HSE06-D3(BJ)//r2SCAN+rVV10 run on LaCl3(10-10), reaction La(NMe2)3* → La vacancy + La(NMe2)3(g) at a top La atom (originally bonded to 8 Cl), 1.96 nm² cell (remark: not checked against measurements; a state may be metastable) finished: desorption energy of the etch product = 4.44 eV